Simulation summary

Crystal  Space group  System  Functional  Result
Nb$_{2}$ZrCaB$_{8}$  Immm, no. 71  -  PET-OMat-S (machine-learned potential)  lowest optical phonon at the zone centre (negative if imaginary) 196.6 cm⁻¹
Ca2CuO3  Immm  -2% biaxial strain in the (100) plane  HSE06 hybrid DFT  lowest optical phonon at the zone centre (negative if imaginary) 169.4 cm⁻¹
BiSbO4  Cm  -  DFT (PBEsol)  lowest optical phonon at the zone centre (negative if imaginary) 96.79 cm⁻¹; mean electronic relative permittivity 5.015; long-wavelength refractive index (mean over directions) 2.239
SrBaRbO$_{6}$Cl  R3m, no. 160  -  DFT (PBEsol)  lowest optical phonon at the zone centre (negative if imaginary) 111.8 cm⁻¹
ZnAuTiMg  F$\bar{4}$3m, no. 216  -  DFT-LDA  lowest optical phonon at the zone centre (negative if imaginary) 125.9 cm⁻¹
Sb$_{2}$S$_{2}$Se  R$\bar{3}$m, no. 166  -  CHGNet 0.3.0+D3(BJ) (machine-learned potential)  lowest optical phonon at the zone centre (negative if imaginary) 29.53 cm⁻¹
InCu$_{3}$Au$_{2}$  P$\bar{6}$m2, no. 187  -  DFT (PBEsol)  lowest optical phonon at the zone centre (negative if imaginary) 31.36 cm⁻¹
BiSAt  P2$_{1}$/m, no. 11  +3% uniaxial deformation along [100]  PET-MAD-S 1.6+D3(BJ) (machine-learned potential)  lowest optical phonon at the zone centre (negative if imaginary) 35.00 cm⁻¹
IrTi$_{3}$Hf$_{2}$  R$\bar{3}$m, no. 166  -  HSE06 hybrid DFT  lowest optical phonon at the zone centre (negative if imaginary) 90.27 cm⁻¹
Al$_{8}$NP$_{7}$  P$\bar{4}$m2, no. 115  -  GFN1-xTB (tight binding)  lowest optical phonon at the zone centre (negative if imaginary) 104.5 cm⁻¹
Mg$_{2}$Na$_{2}$PSb  P4mm, no. 99  -  DFT (PBEsol)  lowest optical phonon at the zone centre (negative if imaginary) 74.05 cm⁻¹
GaCo$_{2}$Ta  Fm$\bar{3}$m, no. 225  (001) in-plane biaxial strain of -1.2%  HSE06 hybrid DFT  lowest optical phonon at the zone centre (negative if imaginary) 174.5 cm⁻¹
AgNaS  P$\bar{6}$m2, no. 187  -  MACE-MPA-0 (machine-learned potential)  lowest optical phonon at the zone centre (negative if imaginary) 79.58 cm⁻¹
ZrMg$_{2}$O$_{4}$  Pbam, no. 55  -  rigid-ion Morse (force field)  lowest optical phonon at the zone centre (negative if imaginary) 40.37 cm⁻¹
Sc$_{6}$As$_{2}$PSe$_{3}$  C2/m, no. 12  +2.4% uniaxial deformation along [100]  DFT (PBEsol)  lowest optical phonon at the zone centre (negative if imaginary) 91.20 cm⁻¹
Bi2SiO5  Cmc21  -  DFT (PBEsol)  lowest optical phonon at the zone centre (negative if imaginary) 59.81 cm⁻¹; mean electronic relative permittivity 5.013; long-wavelength refractive index (mean over directions) 2.239
VAgLiKTe$_{4}$  I$\bar{4}$, no. 82  -  DFT (PBEsol)  lowest optical phonon at the zone centre (negative if imaginary) 22.92 cm⁻¹
Zr4RuCu  Cmmm  +0.5% biaxial strain in the (100) plane  DFT (PBEsol)  lowest optical phonon at the zone centre (negative if imaginary) 92.42 cm⁻¹
HfS$_{2}$  R$\bar{3}$m, no. 166  -  PET-OMat-S+D3(BJ) (machine-learned potential)  lowest optical phonon at the zone centre (negative if imaginary) 142.4 cm⁻¹
beta-Sn  -  +1% uniaxial deformation along [001]  r2SCAN meta-GGA  lowest optical phonon at the zone centre (negative if imaginary) 49.88 cm⁻¹
Ga6Si5  R-3c  on the lattice of Al6Si5  PET-MAD-S 1.6 (machine-learned potential)  lowest optical phonon at the zone centre (negative if imaginary) 60.70 cm⁻¹
CuPtLaCa  Amm2, no. 38  -  DFT (PBEsol)  lowest optical phonon at the zone centre (negative if imaginary) 84.63 cm⁻¹
TiNiAs  P63/mmc  -  PET-OMat-S (machine-learned potential)  lowest optical phonon at the zone centre (negative if imaginary) -135.2 cm⁻¹
Ti$_{3}$S$_{2}$Se$_{4}$  P$\bar{3}$m1, no. 164  -  r²SCAN+D3(BJ)  lowest optical phonon at the zone centre (negative if imaginary) 25.60 cm⁻¹